First-principles data

1. gaseous Ge(OMe), name: methoxogermanium: ωB97M-V//ωB97X-D3(BJ) Ge 4p AO contribution to the excess-electron MO (optimized anion) 91 %, O 2p AO contribution to the excess-electron MO (optimized anion) 7 %, RMS radius of the excess-electron orbital in the relaxed anion 2.1 Å
2. gaseous GeHBr2, name: dibromogermyl radical: ωB97M-V//ωB97X-D3(BJ) Ge 4p AO contribution to the excess-electron MO (optimized anion) 35 %, Br 4p AO contribution to the excess-electron MO (optimized anion) 32 %, Ge 4s AO contribution to the excess-electron MO (optimized anion) 20 %, H 1s AO contribution to the excess-electron MO (optimized anion) 11 %, RMS radius of the excess-electron orbital in the relaxed anion 2.1 Å
3. gaseous GeCl(NH2)2, name: diamidochlorogermanium: ωB97M-V//ωB97X-D3(BJ) Ge 4p AO contribution to the excess-electron MO (optimized anion) 36 %, Ge 4s AO contribution to the excess-electron MO (optimized anion) 27 %, Cl 3p AO contribution to the excess-electron MO (optimized anion) 15 %, N 2p AO contribution to the excess-electron MO (optimized anion) 13 %, H 1s AO contribution to the excess-electron MO (optimized anion) 5 %, RMS radius of the excess-electron orbital in the relaxed anion 1.9 Å
4. gaseous GeFCl, name: chlorofluorogermylene: ωB97M-V//ωB97X-D3(BJ) Ge 4p AO contribution to the excess-electron MO (optimized anion) 87 %, Cl 3p AO contribution to the excess-electron MO (optimized anion) 6 %, F 2p AO contribution to the excess-electron MO (optimized anion) 4 %, RMS radius of the excess-electron orbital in the relaxed anion 2.0 Å
5. gaseous GeHMeCl, name: chlorohydrido(methyl)germanium: ωB97M-V//ωB97X-D3(BJ) Ge 4p AO contribution to the excess-electron MO (optimized anion) 50 %, Ge 4s AO contribution to the excess-electron MO (optimized anion) 20 %, Cl 3p AO contribution to the excess-electron MO (optimized anion) 10 %, H 1s AO contribution to the excess-electron MO (optimized anion) 9 %, C 2p AO contribution to the excess-electron MO (optimized anion) 8 %, RMS radius of the excess-electron orbital in the relaxed anion 1.9 Å
6. gaseous GeH2(iPr), name: dihydrido(isopropyl)germanium: ωB97M-V//ωB97X-D3(BJ) Ge 4p AO contribution to the excess-electron MO (optimized anion) 66 %, Ge 4s AO contribution to the excess-electron MO (optimized anion) 17 %, H 1s AO contribution to the excess-electron MO (optimized anion) 8 %, C 2p AO contribution to the excess-electron MO (optimized anion) 7 %, RMS radius of the excess-electron orbital in the relaxed anion 1.9 Å